An O atom (bonded to 3 In and 1 Ga at 1.91 to 2.40 Å) in amorphous form of InGaZnO₄ (defect-free, melt-quenched sample 8) was studied in r2SCAN (remark: such values missed their lab check; a learned potential made the glass), where its NQCC C_Q for ¹⁷O equals 3.92 MHz and its ηQ equals 0.86.